Computed values

## the gas-phase oxidative addition Pt(CH3)2 + PH3 → PtH(CH3)2(PH2)
transition-state theory with Eckart tunneling on ωB97M-V//ωB97X-D3(BJ) results
remark: this method missed its lab check on rates; a lower saddle may exist; needs a change of spin, so may be far slower; may be far slower at low pressure; the pair may be trapped as a complex; a path in another spin may be far faster; strong spin-orbit coupling is left out
log10 of the per-collision reaction efficiency for the triplet channel at 100 °C in the high-pressure limit: -18.2
log10 of the per-collision reaction efficiency for the triplet channel at 200 °C in the high-pressure limit: -14.9
log10 of the per-collision reaction efficiency for the triplet channel at 300 °C in the high-pressure limit: -12.8
log10 of the per-collision reaction efficiency for the triplet channel at 400 °C in the high-pressure limit: -11.2

## homogeneous gas reaction in which Nb(C2H5)F4 and Zn(C2H5)2 swap ligands to yield Nb(C2H5)2F3 and Zn(C2H5)F
transition-state theory with Eckart tunneling on ωB97M-V//ωB97X-D3(BJ) results
remark: not checked against measurements; overstated, as the saddle lies below the reactants
log₁₀ reaction probability per collision (100 °C, high-pressure limit): -7.0
log₁₀ reaction probability per collision (200 °C, high-pressure limit): -5.9
log₁₀ reaction probability per collision (300 °C, high-pressure limit): -5.8
log₁₀ reaction probability per collision (400 °C, high-pressure limit): -5.8

## gas-phase abstraction Cu(CH3NC(CH3)NCH3) + NH2 → Cu(CH3NC(CH3)NCH2) + NH3, Me-amd: N,N'-dimethylacetamidinate
transition-state theory with Eckart tunneling on ωB97M-V//ωB97X-D3(BJ) results
remark: not checked against measurements; in ωB97M-V at 300 °C it's limited by collisions, so only an upper bound; overstated, as the saddle lies below the reactants; the pair may be trapped as a complex
log₁₀ reaction probability per collision (100 °C, high-pressure limit): 0.0
log₁₀ reaction probability per collision (200 °C, high-pressure limit): 0.0
log₁₀ reaction probability per collision (300 °C, high-pressure limit): 0.0
log₁₀ reaction probability per collision (400 °C, high-pressure limit): 0.0

## protonolysis channel of the gas-phase Ti(CH3)Cl3 + HN(CH3)2 reaction leading to Ti(N(CH3)2)Cl3 + CH4
transition-state theory with Eckart tunneling on ωB97M-V//ωB97X-D3(BJ) results
remark: this method missed its lab check on rates
log₁₀ reaction probability per collision (100 °C, high-pressure limit): -13.4
log₁₀ reaction probability per collision (200 °C, high-pressure limit): -11.9
log₁₀ reaction probability per collision (300 °C, high-pressure limit): -10.9
log₁₀ reaction probability per collision (400 °C, high-pressure limit): -10.1

## homogeneous gas reaction in which MoH(O)2F and SiH4 swap ligands to yield MoH2(O)2 and SiH3F
transition-state theory with Eckart tunneling on ωB97M-V//ωB97X-D3(BJ) results
remark: not checked against measurements
log₁₀ reaction probability per collision (100 °C, high-pressure limit): -13.1
log₁₀ reaction probability per collision (200 °C, high-pressure limit): -11.2
log₁₀ reaction probability per collision (300 °C, high-pressure limit): -10.0
log₁₀ reaction probability per collision (400 °C, high-pressure limit): -9.1

## homogeneous gas-phase protolytic reaction between NbCl5 and CH3SH producing Nb(CH3S)Cl4 and HCl
transition-state theory with Eckart tunneling on ωB97M-V//ωB97X-D3(BJ) results
remark: this method missed its lab check on rates
log₁₀ reaction probability per collision (100 °C, high-pressure limit): -8.0
log₁₀ reaction probability per collision (200 °C, high-pressure limit): -7.4
log₁₀ reaction probability per collision (300 °C, high-pressure limit): -6.9
log₁₀ reaction probability per collision (400 °C, high-pressure limit): -6.6

## homogeneous gas-phase protolytic reaction between MoCl4 and CH3CH2OH producing Mo(CH3CH2O)Cl3 and HCl
transition-state theory with Eckart tunneling on ωB97M-V//ωB97X-D3(BJ) results
remark: this method missed its lab check on rates; overstated, as the saddle lies below the reactants
log₁₀ reaction probability per collision (100 °C, high-pressure limit): -4.0
log₁₀ reaction probability per collision (200 °C, high-pressure limit): -4.2
log₁₀ reaction probability per collision (300 °C, high-pressure limit): -4.3
log₁₀ reaction probability per collision (400 °C, high-pressure limit): -4.4

## homogeneous gas reaction in which WH(O)Cl3 and SiH4 swap ligands to yield WH2(O)Cl2 and SiH3Cl
transition-state theory with Eckart tunneling on ωB97M-V//ωB97X-D3(BJ) (ωB97X-V for some structures) results
remark: not checked against measurements; part of the path wasn't followed, so the barrier may be higher
log₁₀ reaction probability per collision (100 °C, high-pressure limit): -14.3
log₁₀ reaction probability per collision (200 °C, high-pressure limit): -12.2
log₁₀ reaction probability per collision (300 °C, high-pressure limit): -10.9
log₁₀ reaction probability per collision (400 °C, high-pressure limit): -9.9

## the gas-phase abstraction Pt(acac)2 + CH3 → Pt(CH3C(O)CHC(CH2)O)(acac) + CH4, acac: acetylacetonate
transition-state theory with Eckart tunneling on ωB97M-V//ωB97X-D3(BJ) results
remark: not checked against measurements
log₁₀ reaction probability per collision (100 °C, high-pressure limit): -8.3
log₁₀ reaction probability per collision (200 °C, high-pressure limit): -7.5
log₁₀ reaction probability per collision (300 °C, high-pressure limit): -6.8
log₁₀ reaction probability per collision (400 °C, high-pressure limit): -6.3

## the gas-phase protolysis Pt(CH3)3Cp + HBr → Pt(CH3)3Br + CpH
transition-state theory with Eckart tunneling on ωB97M-V//ωB97X-D3(BJ) results
remark: this method missed its lab check on rates
log₁₀ reaction probability per collision (100 °C, high-pressure limit): -15.3
log₁₀ reaction probability per collision (200 °C, high-pressure limit): -12.9
log₁₀ reaction probability per collision (300 °C, high-pressure limit): -11.4
log₁₀ reaction probability per collision (400 °C, high-pressure limit): -10.3

## gas-phase protolytic release of cyclopentadiene from CpRh(butadiene) by HBr, leaving Rh(CH2CHCHCH2)Br
transition-state theory with Eckart tunneling on ωB97M-V//ωB97X-D3(BJ) results
remark: this method missed its lab check on rates
log₁₀ reaction probability per collision (100 °C, high-pressure limit): -15.9
log₁₀ reaction probability per collision (200 °C, high-pressure limit): -13.5
log₁₀ reaction probability per collision (300 °C, high-pressure limit): -11.9
log₁₀ reaction probability per collision (400 °C, high-pressure limit): -10.8

## the gas-phase abstraction SiH3N(CH3)2 + O → SiH3N(CH2)(CH3) + OH
transition-state theory with Eckart tunneling on ωB97M-V//ωB97X-D3(BJ) results
log₁₀ reaction probability per collision (100 °C, high-pressure limit): -2.3
log₁₀ reaction probability per collision (200 °C, high-pressure limit): -2.4
log₁₀ reaction probability per collision (300 °C, high-pressure limit): -2.4
log₁₀ reaction probability per collision (400 °C, high-pressure limit): -2.5

## vapor-phase conversion of IrH(CO)3 into IrH2(CH3O)(CO)3 via CH3OH oxidative addition
transition-state theory with Eckart tunneling on ωB97M-V//ωB97X-D3(BJ) results
remark: this method missed its lab check on rates; may be far slower at low pressure
log₁₀ reaction probability per collision (100 °C, high-pressure limit): -22.4
log₁₀ reaction probability per collision (200 °C, high-pressure limit): -19.0
log₁₀ reaction probability per collision (300 °C, high-pressure limit): -16.6
log₁₀ reaction probability per collision (400 °C, high-pressure limit): -14.9

## the gas-phase abstraction ScCp2Cl + H → ScCp2 + HCl
transition-state theory with Eckart tunneling on ωB97M-V//ωB97X-D3(BJ) results
remark: not checked against measurements
log₁₀ reaction probability per collision (100 °C, high-pressure limit): -6.0
log₁₀ reaction probability per collision (200 °C, high-pressure limit): -5.1
log₁₀ reaction probability per collision (300 °C, high-pressure limit): -4.5
log₁₀ reaction probability per collision (400 °C, high-pressure limit): -4.1

## gas-phase protonolysis MoO2F2 + HN(CH3)2 → MoO2(N(CH3)2)F + HF
transition-state theory with Eckart tunneling on ωB97M-V//ωB97X-D3(BJ) results
remark: this method missed its lab check on rates
log₁₀ reaction probability per collision (100 °C, high-pressure limit): -9.1
log₁₀ reaction probability per collision (200 °C, high-pressure limit): -8.3
log₁₀ reaction probability per collision (300 °C, high-pressure limit): -7.8
log₁₀ reaction probability per collision (400 °C, high-pressure limit): -7.4

## the gas-phase ligand exchange Rh(EtCp)(cod) + AlCl3 → Rh(cod)Cl + Al(EtCp)Cl2, cod: 1,5-cyclooctadiene
transition-state theory with Eckart tunneling on ωB97M-V//ωB97X-D3(BJ) results
remark: not checked against measurements; in ωB97M-V at 300 °C it's limited by the products' separation, so only an upper bound; overstated, as the saddle lies below the reactants
log₁₀ reaction probability per collision (100 °C, high-pressure limit): -16.5
log₁₀ reaction probability per collision (200 °C, high-pressure limit): -12.7
log₁₀ reaction probability per collision (300 °C, high-pressure limit): -10.2
log₁₀ reaction probability per collision (400 °C, high-pressure limit): -8.4

## vapor-phase protolysis SiH3N(CH3)2 + CH3CH2OH -> SiH2(N(CH3)2)(OCH2CH3) + H2
transition-state theory with Eckart tunneling on ωB97M-V//ωB97X-D3(BJ) results
remark: this method missed its lab check on rates
log₁₀ reaction probability per collision (100 °C, high-pressure limit): -20.9
log₁₀ reaction probability per collision (200 °C, high-pressure limit): -17.9
log₁₀ reaction probability per collision (300 °C, high-pressure limit): -15.9
log₁₀ reaction probability per collision (400 °C, high-pressure limit): -14.4

## the gas-phase ligand exchange SnCl4 + SiH(CH3)3 → SnHCl3 + SiCl(CH3)3
transition-state theory with Eckart tunneling on ωB97M-V//ωB97X-D3(BJ) results
remark: not checked against measurements
log₁₀ reaction probability per collision (100 °C, high-pressure limit): -20.5
log₁₀ reaction probability per collision (200 °C, high-pressure limit): -17.2
log₁₀ reaction probability per collision (300 °C, high-pressure limit): -15.1
log₁₀ reaction probability per collision (400 °C, high-pressure limit): -13.6

## the gas-phase protolysis Hf(N(CH3)2)4 + (CH3)2NNH2 → Hf(CH3N(CH3)NH)(N(CH3)2)3 + HN(CH3)2
transition-state theory with Eckart tunneling on ωB97M-V//ωB97X-D3(BJ) results
remark: this method missed its lab check on rates; overstated, as the saddle lies below the reactants
log₁₀ reaction probability per collision (100 °C, high-pressure limit): -4.4
log₁₀ reaction probability per collision (200 °C, high-pressure limit): -5.0
log₁₀ reaction probability per collision (300 °C, high-pressure limit): -5.3
log₁₀ reaction probability per collision (400 °C, high-pressure limit): -5.5

## vapor-phase conversion of RuCl2(CO)2 into RuH(CH3)Cl2(CO)2 via CH4 oxidative addition
transition-state theory with Eckart tunneling on ωB97M-V//ωB97X-D3(BJ) results
remark: this method missed its lab check on rates; a lower saddle may exist; may be far slower at low pressure
log₁₀ reaction probability per collision (100 °C, high-pressure limit): -23.0
log₁₀ reaction probability per collision (200 °C, high-pressure limit): -19.0
log₁₀ reaction probability per collision (300 °C, high-pressure limit): -16.3
log₁₀ reaction probability per collision (400 °C, high-pressure limit): -14.4